crystal & system & method & remark & result \\
\hline
diamond cubic Si & substitutional nitrogen, q = +1, defect density 1×10²⁰ cm⁻³, without phonon-carrier scattering & r²SCAN + T-matrix and Boltzmann transport & this method missed its lab check on dopants that give free carriers & average inverse relaxation time for phonon-defect scattering at 1 THz (force-constant change ΔK only) 0.0080 ns⁻¹; average inverse relaxation time for phonon-defect scattering at 1.5 THz (force-constant change ΔK only) 0.048 ns⁻¹; average inverse relaxation time for phonon-defect scattering at 2 THz (force-constant change ΔK only) 0.19 ns⁻¹; average inverse relaxation time for phonon-defect scattering at 3 THz (force-constant change ΔK only) 2.4 ns⁻¹; average inverse relaxation time for phonon-defect scattering at 4 THz (force-constant change ΔK only) 25 ns⁻¹; average inverse relaxation time for phonon-defect scattering at 6 THz (force-constant change ΔK only) 68 ns⁻¹ \\
SiF$_{2}$CH$_{3}$* → CH$_{3}$* + SiF$_{2}$* step on the Si-terminated IrSi(011) surface, indexed with b < a < c & - & r²SCAN+rVV10//rev-vdW-DF2 & the same calculation in rev-vdW-DF2 missed its lab check & barrier height from the adsorbed reactant to the transition state 0.62 eV \\